Computed values

Q: What does r2SCAN molecular dynamics give for the recoil ejection of MoO from the surface of monolayer of MoS2, then modified (S replaced by O: 2.9 per nm²) (kick along the outward normal to the group MoO as a whole with ligands that it shared with its neighbours, which has 4 Mo-S, 1 Mo-O and 2 O-Mo bonds to the surface and whose Mo lies 1.66 Å below the highest atom, 1.40 nm² cell at 0 K, one trajectory after a recoil of 19.29 eV)?
A: The kinetic energy of MoO along the surface normal at t = 95.3 fs is 2.94 eV, the kinetic energy of MoO along the surface normal at t = 118.99 fs is 2.99 eV, the kinetic energy of MoO along the surface normal at t = 144.76 fs is 1.01 eV, the kinetic energy of MoO along the surface normal at t = 183.36 fs is 0.94 eV and the kinetic energy of MoO along the surface normal at t = 220.67 fs is 1.11 eV.